Hg₂SiS₄ (space group #82), neutral V_Si defect, 35-atom simulation cell
functional: PBEsol
mean outward shift of the defect site's first shell of neighbours: -0.447 Å
largest shift of a host atom: 1.782 Å

ordered Sc₀.₂₅In₀.₅Al₀.₂₅N (space group #156), neutral Inᵢ defect, vs. pure elements, 32 atoms/cell
functional: LDA
remark: doubtful: it includes the strain energy of another functional's geometry
formation energy: 5.71 eV

ordered Sn₀.₂Si₀.₈ (space group #119)
functional: HSE06
calculated widest gap near the Fermi level: 0.571 eV
calculated gap between filled and empty levels: 0.571 eV

(0 0 1) La₂BiTe surface (space group #141), 9.7 Å thick
functional: HISS
remark: doubtful
density of states within about 0.2 eV of the Fermi level: 0.333 states/eV per atom

Rh₄Sn₃Sb (space group #6), neutral V_Sb defect, 32-atom simulation cell
functional: r²SCAN
density of states within about 0.4 eV of the Fermi level: 0.437 states/eV per atom

Ga₂Al₂NP₃ (space group #160), neutral V_P defect (next to 3 Al and 1 Ga), vs. pure elements, 32 atoms/cell
functional: HSE06
remark: doubtful: it includes the strain energy of another functional's geometry
formation energy: 3.77 eV

ZrWMo₂S₈ (space group #156)
functional: HSE06
density of states within about 0.4 eV of the Fermi level: 0.098 states/eV per atom

(10-10) GaBiTe₂ surface (space group #166), 6.3 Å thick
functional: LDA
work function: 4.50 eV